Relaxed structures from a DFT study of these cases:
- the reaction Sn* + F* + Htfac(g) → Sn(tfac)* + HF(g) (tfac = trifluoroacetylacetonate) at a top Sn atom (originally bonded to 5 O and 1 F) on fluorinated rutile SnO2(110), with 9.3 F per nm²
- the reaction Sn(tfac)* + 3 F* → Sn vacancy + SnF3(tfac)(g) (tfac = trifluoroacetylacetonate) at a top Sn atom (originally bonded to 5 O and 1 F) on fluorinated rutile SnO2(110), with 9.3 F per nm²
- the reaction Sn* + 4 F* → Sn vacancy + SnF4(g) at a top Sn atom (originally bonded to 5 O and 1 F) on fluorinated rutile SnO2(110), with 9.3 F per nm²
- the reaction Sn* + 4 F* + Htfac(g) → Sn vacancy + SnF3(tfac)(g) + HF(g) (tfac = trifluoroacetylacetonate) at a top Sn atom (originally bonded to 5 O and 1 F) on fluorinated rutile SnO2(110), with 9.3 F per nm²
- a top Sn atom (originally bonded to 5 O and 1 F) carrying 1 tfac (the surface has 1 F fewer; tfac = trifluoroacetylacetonate) on fluorinated rutile SnO2(110), with 9.3 F per nm²

They can include metastable forms and reference structures, such as a clean host or a free molecule. Learned potentials proposed many of the starting structures, and made any amorphous part.

A slab (C5F26H4O86Sn48), relaxed in r2SCAN+rVV10 with the first 78 atoms held:
169
Lattice="11.7086 0 0 4.0184 10.9974 0 0 0 35" pbc="T T F"
F 2.622 1.834 6.001
F 5.241 3.667 6.001
F 7.865 5.499 6.001
F 10.487 7.33 6.001
F 13.108 9.16 6
F 4.019 10.996 6
F 7.162 0.92 6.77
F 9.783 2.751 6.77
F 12.404 4.586 6.769
F 3.317 6.419 6.77
F 5.939 8.251 6.77
F 8.559 10.085 6.769
Sn 11.705 0.003 7.896
Sn 2.618 1.837 7.897
Sn 5.239 3.67 7.898
Sn 7.86 5.502 7.898
Sn 10.481 7.336 7.897
Sn 13.102 9.168 7.897
O 9.626 0.187 8.003
O 4.697 1.655 8.011
O 12.247 2.02 8.004
O 7.318 3.487 8.01
O 3.159 3.853 8.006
O 9.939 5.321 8.011
O 5.781 5.686 8.006
O 12.56 7.154 8.012
O 8.402 7.519 8.005
O 3.473 8.987 8.01
O 11.023 9.352 8.005
O 6.094 10.82 8.011
Sn 5.851 0.004 8.1
Sn 8.472 1.837 8.101
Sn 11.093 3.67 8.098
Sn 13.714 5.503 8.1
Sn 4.627 7.336 8.1
Sn 7.248 9.169 8.099
O 7.161 0.921 9.353
O 9.782 2.755 9.352
O 12.402 4.587 9.352
O 3.316 6.42 9.352
O 5.937 8.254 9.352
O 8.558 10.087 9.352
O 11.704 0.006 9.982
O 2.617 1.838 9.983
O 5.239 3.671 9.983
O 7.86 5.503 9.983
O 10.481 7.336 9.983
O 13.102 9.17 9.983
Sn 1.308 0.92 11.277
Sn 3.929 2.753 11.277
Sn 6.55 4.586 11.278
Sn 9.171 6.419 11.278
Sn 11.792 8.252 11.277
Sn 14.413 10.085 11.277
O 9.217 0.772 11.363
Sn 7.162 0.921 11.416
O 5.106 1.071 11.364
O 11.839 2.604 11.364
Sn 9.783 2.753 11.415
O 7.727 2.903 11.363
O 2.751 4.437 11.364
Sn 12.404 4.586 11.414
O 10.348 4.736 11.364
O 5.373 6.27 11.362
Sn 3.317 6.42 11.415
O 12.969 6.569 11.362
O 7.994 8.103 11.363
Sn 5.938 8.252 11.415
O 3.882 8.402 11.363
O 10.614 9.936 11.362
Sn 8.559 10.085 11.415
O 6.503 10.235 11.362
O 11.706 0.004 12.594
O 2.618 1.837 12.595
O 5.239 3.671 12.595
O 7.86 5.504 12.595
O 10.482 7.336 12.595
O 13.102 9.169 12.594
O 7.159 0.921 13.456
O 9.782 2.755 13.455
O 12.406 4.587 13.455
O 3.318 6.415 13.456
O 5.941 8.25 13.455
O 8.56 10.085 13.456
Sn 11.7 0 14.642
Sn 2.617 1.837 14.623
Sn 5.24 3.669 14.629
Sn 7.862 5.502 14.63
Sn 10.482 7.337 14.625
Sn 13.109 9.172 14.642
O 9.646 0.158 14.677
O 4.674 1.687 14.687
O 12.268 1.983 14.699
O 7.295 3.521 14.687
O 3.185 3.819 14.693
O 9.917 5.354 14.683
O 5.807 5.651 14.696
O 12.539 7.19 14.701
O 8.425 7.485 14.693
O 3.452 9.016 14.675
O 11.051 9.319 14.699
O 6.067 10.852 14.698
Sn 5.853 0.005 14.772
Sn 8.47 1.836 14.767
Sn 11.093 3.67 14.768
Sn 13.715 5.503 14.774
Sn 4.628 7.335 14.769
Sn 7.247 9.169 14.772
O 7.157 0.934 16.077
O 9.768 2.762 16.069
O 12.405 4.578 16.065
O 3.32 6.422 16.069
O 5.935 8.253 16.07
O 8.56 10.091 16.066
O 2.63 1.832 16.685
O 5.254 3.655 16.697
O 7.875 5.483 16.699
O 10.475 7.329 16.686
O 13.128 9.193 16.713
O 15.695 10.987 16.713
Sn 1.315 0.912 17.915
Sn 3.928 2.752 17.937
Sn 6.55 4.592 17.94
Sn 11.8 8.24 17.91
O 11.86 2.564 18.042
O 2.779 4.398 18.036
O 10.33 4.768 18.041
O 5.397 6.239 18.04
Sn 9.175 6.416 17.951
O 12.948 6.582 18.026
O 8.021 8.063 18.043
O 10.641 9.901 18.021
Sn 14.41 10.091 18.05
O 6.501 10.262 18.03
O 9.236 0.751 18.07
O 5.089 1.105 18.092
Sn 9.789 2.76 18.142
O 7.691 2.924 18.134
Sn 12.411 4.577 18.148
O 3.858 8.434 18.084
Sn 8.566 10.073 18.145
Sn 7.162 0.907 18.164
Sn 3.315 6.42 18.151
Sn 5.938 8.256 18.153
F 2.62 1.833 19.267
F 5.229 3.69 19.281
F 7.86 5.502 19.284
F 10.49 7.339 19.266
F 13.08 9.066 19.274
F 4.123 10.983 19.273
F 12.409 4.571 20.049
O 7.177 0.601 20.134
F 9.789 2.841 20.05
F 3.328 6.369 20.051
F 5.975 8.236 20.053
F 8.566 10.072 20.053
O 13.79 10.982 20.851
C 7.108 1.19 21.301
H 5.562 2.65 21.253
H 5.007 0.983 21.455
C 9.512 0.793 21.725
C 5.78 1.697 21.743
F 11.84 1.269 21.88
C 8.218 1.277 22.109
C 10.7 1.342 22.564
H 5.757 1.865 22.818
F 10.513 2.612 22.944
H 8.123 1.796 23.052
F 10.831 0.599 23.681

A slab (C5F26H4O86Sn48), relaxed in r2SCAN+rVV10 with the first 78 atoms held:
169
Lattice="11.7086 0 0 4.0184 10.9974 0 0 0 35" pbc="T T F"
F 2.622 1.834 6.001
F 5.241 3.667 6.001
F 7.865 5.499 6.001
F 10.487 7.33 6.001
F 13.108 9.16 6
F 4.019 10.996 6
F 7.162 0.92 6.77
F 9.783 2.751 6.77
F 12.404 4.586 6.769
F 3.317 6.419 6.77
F 5.939 8.251 6.77
F 8.559 10.085 6.769
Sn 11.705 0.003 7.896
Sn 2.618 1.837 7.897
Sn 5.239 3.67 7.898
Sn 7.86 5.502 7.898
Sn 10.481 7.336 7.897
Sn 13.102 9.168 7.897
O 9.626 0.187 8.003
O 4.697 1.655 8.011
O 12.247 2.02 8.004
O 7.318 3.487 8.01
O 3.159 3.853 8.006
O 9.939 5.321 8.011
O 5.781 5.686 8.006
O 12.56 7.154 8.012
O 8.402 7.519 8.005
O 3.473 8.987 8.01
O 11.023 9.352 8.005
O 6.094 10.82 8.011
Sn 5.851 0.004 8.1
Sn 8.472 1.837 8.101
Sn 11.093 3.67 8.098
Sn 13.714 5.503 8.1
Sn 4.627 7.336 8.1
Sn 7.248 9.169 8.099
O 7.161 0.921 9.353
O 9.782 2.755 9.352
O 12.402 4.587 9.352
O 3.316 6.42 9.352
O 5.937 8.254 9.352
O 8.558 10.087 9.352
O 11.704 0.006 9.982
O 2.617 1.838 9.983
O 5.239 3.671 9.983
O 7.86 5.503 9.983
O 10.481 7.336 9.983
O 13.102 9.17 9.983
Sn 1.308 0.92 11.277
Sn 3.929 2.753 11.277
Sn 6.55 4.586 11.278
Sn 9.171 6.419 11.278
Sn 11.792 8.252 11.277
Sn 14.413 10.085 11.277
O 9.217 0.772 11.363
Sn 7.162 0.921 11.416
O 5.106 1.071 11.364
O 11.839 2.604 11.364
Sn 9.783 2.753 11.415
O 7.727 2.903 11.363
O 2.751 4.437 11.364
Sn 12.404 4.586 11.414
O 10.348 4.736 11.364
O 5.373 6.27 11.362
Sn 3.317 6.42 11.415
O 12.969 6.569 11.362
O 7.994 8.103 11.363
Sn 5.938 8.252 11.415
O 3.882 8.402 11.363
O 10.614 9.936 11.362
Sn 8.559 10.085 11.415
O 6.503 10.235 11.362
O 11.706 0.004 12.594
O 2.618 1.837 12.595
O 5.239 3.671 12.595
O 7.86 5.504 12.595
O 10.482 7.336 12.595
O 13.102 9.169 12.594
O 7.162 0.922 13.446
O 9.781 2.754 13.444
O 12.41 4.596 13.448
O 3.314 6.417 13.455
O 5.941 8.254 13.456
O 8.552 10.081 13.453
Sn 2.614 1.84 14.619
Sn 5.239 3.669 14.628
Sn 7.863 5.5 14.63
Sn 10.477 7.341 14.614
Sn 5.849 0.006 14.749
O 9.646 0.162 14.663
O 4.669 1.687 14.672
O 12.266 1.974 14.703
O 7.293 3.521 14.678
Sn 11.095 3.672 14.745
O 3.185 3.822 14.681
O 9.918 5.359 14.67
O 5.807 5.65 14.687
O 12.537 7.196 14.727
O 8.419 7.485 14.676
O 3.453 9.012 14.666
Sn 13.115 9.18 14.667
O 11.056 9.321 14.705
O 6.067 10.85 14.718
Sn 15.713 10.99 14.671
Sn 8.472 1.837 14.765
Sn 13.717 5.506 14.781
Sn 4.631 7.334 14.765
Sn 7.246 9.166 14.781
O 7.132 0.938 16.041
O 9.767 2.799 16.034
O 12.413 4.548 16.043
O 3.336 6.421 16.066
O 5.935 8.245 16.075
O 8.589 10.068 16.061
O 2.649 1.837 16.675
O 5.244 3.665 16.692
O 7.856 5.503 16.697
O 10.431 7.338 16.667
O 13.152 9.213 16.757
O 15.677 10.946 16.758
O 9.221 0.788 17.835
Sn 11.8 8.198 17.846
Sn 1.328 0.901 17.874
Sn 3.944 2.744 17.944
Sn 6.537 4.597 17.942
O 12.94 6.52 17.914
O 11.861 2.555 18.018
O 7.688 2.941 18.044
O 2.794 4.386 18.04
O 10.33 4.766 18.032
Sn 9.166 6.405 17.955
O 6.536 10.257 18.01
Sn 7.186 0.924 18.114
O 5.114 1.093 18.055
Sn 9.783 2.765 18.105
Sn 12.421 4.546 18.128
O 5.387 6.247 18.066
Sn 3.297 6.43 18.149
O 8.026 8.061 18.067
O 3.853 8.45 18.128
O 10.684 9.907 18.101
Sn 8.59 10.064 18.137
Sn 5.93 8.268 18.16
Sn 14.38 10.116 18.233
F 2.639 1.815 19.25
F 10.499 7.317 19.241
F 0.239 0.026 19.319
F 5.245 3.666 19.289
F 7.854 5.489 19.288
F 13.074 8.707 19.286
F 9.744 2.753 20.013
F 12.402 4.578 20.032
F 3.268 6.359 20.049
O 7.066 1.169 20.123
F 6.003 8.266 20.063
F 8.635 10.113 20.053
O 13.595 10.885 20.108
F 3.425 9.057 21.18
C 13.193 10.413 21.206
C 7.046 0.674 21.309
H 4.986 0.659 21.713
C 12.029 10.812 21.846
C 14.062 9.353 21.912
C 5.889 1.105 22.139
H 5.784 2.189 22.069
F 13.363 8.235 22.129
H 11.857 10.438 22.845
F 14.478 9.817 23.102
H 5.988 0.804 23.179

A slab (C5F26H4O86Sn48), relaxed in r2SCAN+rVV10 with the first 78 atoms held:
169
Lattice="11.7086 0 0 4.0184 10.9974 0 0 0 35" pbc="T T F"
F 2.622 1.834 6.001
F 5.241 3.667 6.001
F 7.865 5.499 6.001
F 10.487 7.33 6.001
F 13.108 9.16 6
F 4.019 10.996 6
F 7.162 0.92 6.77
F 9.783 2.751 6.77
F 12.404 4.586 6.769
F 3.317 6.419 6.77
F 5.939 8.251 6.77
F 8.559 10.085 6.769
Sn 11.705 0.003 7.896
Sn 2.618 1.837 7.897
Sn 5.239 3.67 7.898
Sn 7.86 5.502 7.898
Sn 10.481 7.336 7.897
Sn 13.102 9.168 7.897
O 9.626 0.187 8.003
O 4.697 1.655 8.011
O 12.247 2.02 8.004
O 7.318 3.487 8.01
O 3.159 3.853 8.006
O 9.939 5.321 8.011
O 5.781 5.686 8.006
O 12.56 7.154 8.012
O 8.402 7.519 8.005
O 3.473 8.987 8.01
O 11.023 9.352 8.005
O 6.094 10.82 8.011
Sn 5.851 0.004 8.1
Sn 8.472 1.837 8.101
Sn 11.093 3.67 8.098
Sn 13.714 5.503 8.1
Sn 4.627 7.336 8.1
Sn 7.248 9.169 8.099
O 7.161 0.921 9.353
O 9.782 2.755 9.352
O 12.402 4.587 9.352
O 3.316 6.42 9.352
O 5.937 8.254 9.352
O 8.558 10.087 9.352
O 11.704 0.006 9.982
O 2.617 1.838 9.983
O 5.239 3.671 9.983
O 7.86 5.503 9.983
O 10.481 7.336 9.983
O 13.102 9.17 9.983
Sn 1.308 0.92 11.277
Sn 3.929 2.753 11.277
Sn 6.55 4.586 11.278
Sn 9.171 6.419 11.278
Sn 11.792 8.252 11.277
Sn 14.413 10.085 11.277
O 9.217 0.772 11.363
Sn 7.162 0.921 11.416
O 5.106 1.071 11.364
O 11.839 2.604 11.364
Sn 9.783 2.753 11.415
O 7.727 2.903 11.363
O 2.751 4.437 11.364
Sn 12.404 4.586 11.414
O 10.348 4.736 11.364
O 5.373 6.27 11.362
Sn 3.317 6.42 11.415
O 12.969 6.569 11.362
O 7.994 8.103 11.363
Sn 5.938 8.252 11.415
O 3.882 8.402 11.363
O 10.614 9.936 11.362
Sn 8.559 10.085 11.415
O 6.503 10.235 11.362
O 11.706 0.004 12.594
O 2.618 1.837 12.595
O 5.239 3.671 12.595
O 7.86 5.504 12.595
O 10.482 7.336 12.595
O 13.102 9.169 12.594
O 7.162 0.921 13.444
O 5.932 8.242 13.447
O 8.56 10.085 13.443
O 9.791 2.759 13.454
O 12.401 4.583 13.456
O 3.32 6.421 13.455
Sn 0 0 14.622
Sn 7.867 5.499 14.615
Sn 10.48 7.34 14.63
Sn 13.103 9.171 14.629
O 9.655 0.155 14.67
O 4.676 1.68 14.664
Sn 2.627 1.849 14.67
Sn 8.477 1.837 14.747
O 12.273 1.987 14.721
O 7.286 3.519 14.703
Sn 5.227 3.659 14.664
O 3.18 3.826 14.668
O 9.924 5.355 14.676
O 5.805 5.644 14.728
O 12.535 7.189 14.686
O 8.424 7.48 14.669
O 3.448 9.016 14.678
Sn 7.246 9.167 14.743
O 11.049 9.319 14.677
O 6.076 10.865 14.701
Sn 5.851 0.004 14.763
Sn 11.096 3.673 14.784
Sn 13.71 5.504 14.764
Sn 4.624 7.332 14.782
O 7.197 0.898 16.033
O 5.925 8.298 16.042
O 8.578 10.033 16.03
O 9.752 2.773 16.064
O 12.407 4.596 16.076
O 3.294 6.422 16.066
O 7.917 5.503 16.667
O 10.491 7.337 16.699
O 13.102 9.172 16.697
O 15.689 10.994 16.681
O 2.657 1.889 16.757
O 5.192 3.629 16.752
O 5.104 1.047 17.801
Sn 6.543 4.646 17.843
Sn 1.28 0.94 17.881
O 5.405 6.327 17.895
Sn 11.808 8.241 17.946
O 11.797 2.581 18.011
Sn 9.18 6.436 17.958
O 8.014 8.076 18.033
Sn 14.393 10.096 17.96
O 6.481 10.287 18.021
O 9.203 0.749 18.062
Sn 7.132 0.922 18.102
Sn 9.745 2.777 18.145
O 7.652 2.934 18.084
O 2.783 4.386 18.119
O 10.324 4.783 18.077
Sn 3.341 6.405 18.148
O 12.96 6.589 18.085
Sn 5.921 8.297 18.127
O 3.834 8.448 18.065
O 10.658 9.9 18.054
Sn 8.561 10.075 18.101
Sn 3.965 2.718 18.21
Sn 12.414 4.567 18.162
F 7.848 5.522 19.241
F 11.687 0.026 19.256
F 2.356 1.831 19.325
F 5.271 4.164 19.281
F 10.488 7.354 19.291
F 13.092 9.168 19.295
O 4.76 1.985 20.042
F 5.95 8.25 20.03
F 8.591 10.116 20.009
O 7.22 0.731 20.125
F 9.663 2.759 20.056
F 12.396 4.533 20.07
F 3.403 6.392 20.056
C 4.966 2.413 21.221
C 7.154 1.261 21.284
H 3.951 4.264 21.367
F 9.328 0.309 21.504
H 2.974 2.863 21.768
C 6.159 2.02 21.865
C 3.971 3.295 21.88
C 8.351 0.895 22.189
F 8.842 1.976 22.803
H 6.315 2.33 22.888
H 4.193 3.46 22.931
F 7.941 0.036 23.142
